When tetragonal Pt2CoHf(100) surface in I4/mmm, #139 (5.8 Å thin film) is calculated with HSE, the magnetic moment per atom is 0.3 μB/atom. When Zr(K) in monoclinic potassium niobate (KNbO3) in Pm, #6 (1 in every 6 substituted) is calculated with HSE12, the calculated largest gap near E_F is 3.835 eV and the calculated gap between the highest occupied and lowest unoccupied levels is 0.000 eV. We ran HSEsol on a 2D form of monoclinic ordered MgBr0.5I1.5 in Pm, #6 (N = 2 layers) (remark: doubtful) and found that its effective mass of electrons is 0.40 m_e. When monoclinic Ag2Te2S in C2/m, #12 is calculated with GGA-PBEsol, the E_f is 0.0 eV atom⁻¹. When V(Ga)^× (next to 8 Ga, 2 Hf and 2 Zr) in tetragonal ordered Hf0.5Zr0.5Ga3 in P4/mmm, #123 (cell size N_atoms = 32) is calculated with HSE, the DOS near E_F (about ±0.4 eV) is 0.317 states/eV per atom. We ran DFT-LDA on a 2D form of arsenic triselenide (As2Se3) and found that its electron affinity is 4.7 eV. When W substituting for Si in tetragonal SiS2 in I-42d (1 in 8) is calculated with r2SCAN0 (remark: doubtful), the calculated largest gap near E_F is 2.095 eV. When monoclinic NiPt2Zr3 in P21/m, #11 is calculated with BEEF-vdW (remark: doubtful: it includes the strain energy of another functional's geometry), the E_f is -0.8 eV atom⁻¹. When Cs(Ba) in rhombohedral TaBiBa2O6 (1 in every 8 substituted) is calculated with HSE (remark: doubtful: it includes the strain energy of another functional's geometry), the substitutional energy is 4.1 eV. When a neutral Se-on-S antisite (site 2 of 5) in HgZn6S5Se2 in R3m (42-atom cell) is calculated with sX-LDA, the calculated largest gap near E_F is 0.958 eV and the calculated gap between the highest occupied and lowest unoccupied levels is 0.958 eV. We ran r²SCAN on monoclinic ordered Sr0.5Ca0.5SnTe2 in P2/m, #10 and found that its calculated band-gap energy is 1.4 eV. We ran PBEsol+D3(BJ) on orthorhombic TlCs2Sb in Imm2, #44 and found that its calculated band-gap energy is 0.1 eV. We ran DFT-LDA on a neutral Ga interstitial in Ni6ZnGa8 in R-3 (30-atom cell, from the pure elements) (remark: doubtful: it includes the strain energy of another functional's geometry) and found that its defect formation enthalpy ΔH_f is 0.4 eV. We ran GGA-PBEsol on Al(In)^× (site 1 of 5) in triclinic AlIn5PSb5 in P1, #1 (cell size N_atoms = 36) and found that its average outward displacement of the defect's nearest neighbors is -0.131 angstrom and its max. displacement of host atoms is 0.137 angstrom. We ran r²SCAN on monoclinic ZrY5Sb6(010) surface in C2/m, #12 (19.3 Å thin film) and found that its DOS near E_F (about ±0.2 eV) is 0.261 states/eV per atom. When monoclinic Rh5NiMg5P in C2/m, #12 (intermediate pair) is calculated with HSE, the DOS near E_F (about ±0.4 eV) is 0.219 states/eV per atom. When tetragonal Ga2Ni5Si(100) surface in I4/mmm, #139 (9.1 Å thin film) is calculated with r²SCAN, the work function is 4.8 eV. We ran r²SCAN on P(As) (next to 1 As and 3 Pd) in rhombohedral Pd3IrAs8 in R-3, #148 (1 in every 16 substituted) and found that its lattice parameter a is 8.431 angstrom, its cell parameter along the c axis is 10.50 angstrom, its average distance from the impurity site to the 4 nearest atoms is 2.413 angstrom and its relative variation of the volume per atom is -0.812 %. When a sheet of HfNAt in Pmmn (2 layers) is calculated with rVV10, the hole eff. mass (directional harmonic avg.) is 0.209 m_e. When tetragonal AuRb3I2(100) surface in I4/mmm, #139 (5.1 Å thin film) is calculated with HSE, the electron affinity is 1.6 eV. When Ag(Ni) (site 2 of 3) in rhombohedral Ni3Pt2Co2 in R3m, #160 (8.33% Ag substitution) is calculated with GGA-PBEsol, the DOS near E_F (about ±0.4 eV) is 1.169 states/eV per atom, the electron spin polarization in an energy window around E_F is -63.35 %, the total magnetic moment per cell is 23.41 μB and the highest spin magnetic moment among all atomic sites is 1.863 μB. We ran PET-MAD-S 1.6 (machine-learned potential) on trigonal Rh2Ru(11-20) surface in P-3m1, #164 (4.0 Å thin film) and found that its surface energy σ is 2.7 J m⁻². When orthorhombic Ca2GeS4(001) surface in Fddd, #70 (11.3 Å thin film) is calculated with DFT-LDA (remark: doubtful: it includes the strain energy of another functional's geometry), the surface energy σ is 0.5 J m⁻². We ran r²SCAN on a neutral C interstitial in AlB2-type NbB2 in P6/mmm (24-atom cell) and found that its max. displacement of host atoms is 0.193 angstrom. We ran r²SCAN on V(P)^× (site 1 of 6) in monoclinic Al4GaB3P8 in Cm, #8 (cell size N_atoms = 32) and found that its max. displacement of host atoms is 0.491 angstrom. When a sheet of NbSeTe in R3m (2 layers) is calculated with r2SCAN+SOC, the DOS near E_F (about ±0.2 eV) is 0.958 states/eV per atom. When the (101) surface of Ti4RhCo in P4/mmm (11.4 Å film) is calculated with DFT-LDA, the magnetic moment per atom is 0.0 μB/atom. We ran GGA-PBEsol on monoclinic Ni6Pt2Fe in C2/m, #12 and found that its longitudinal acoustic velocity (polycrystalline average) is 5.356 km s⁻¹, its v_t (polycrystal) is 2.741 km s⁻¹ and its θ_D from the mean sound velocity is 403.3 K. When V(O)^× (next to 4 Li and 2 Ru) in monoclinic RuLi3O4 in P2/c, #13 (cell size N_atoms = 32) is calculated with GGA-PBEsol, the total magnetic moment per cell is 0.000 μB and the highest spin magnetic moment among all atomic sites is 1.395 μB. When Rh(Lu) in monoclinic lutetium tantalate (LuTaO4) in P2/c, #13 (1 in every 4 substituted) is calculated with r2SCAN-L (remark: doubtful: it includes the strain energy of another functional's geometry), the substitutional energy is 8.2 eV. We ran HLE16 on V(Ga)^× (site 1 of 6) in trigonal ordered In0.25Ga0.75N in P3m1, #156 (cell size N_atoms = 48) and found that its total magnetic moment per cell is 3 μB and its highest spin magnetic moment among all atomic sites is 0.638 μB. When N(O) (4-fold site) in monoclinic PdScLa2O6 in C2/m, #12 (1 in every 18 substituted) is calculated with HSE (remark: doubtful: the cells may differ in a second way, such as a distortion that only some of them made, so their differences needn't come from the stated change), the substitutional energy is 3.2 eV.